First-principles data

Task: estimate the HSE06 on r2SCAN geometries result for an O atom (bonded to 1 In and 3 Zn at 2.00 to 2.20 Å) in amorphous InGaZnO4 of low density (4.75 g/cm³) (defect-free, quenched sample 3) (remark: such values missed their lab check; a learned potential made the glass).
Answer: ¹⁷O C_Q 4.73 MHz